r²SCAN+rVV10 run on O adatom on freestanding 1L-WSe2 (2H, biaxial strain ε = +4%) finished: favoured charge state q for E_F in the middle of the gap = 0.00 e
rev-vdW-DF2 run on Cl on S's site in free-standing monolayer MoS2 (2H) under 4% biaxial tension finished: favoured charge state q for E_F in the middle of the gap = 1 e
dielectric-dependent range-separated hybrid r²SCAN run on W_S substitution with a neighbouring V_S on the far side of free-standing 1L 2H-WS2 finished: favoured charge state q for E_F in the middle of the gap = 0.00 e, highest stable charge state = 1 e, most negative stable charge state = -1 e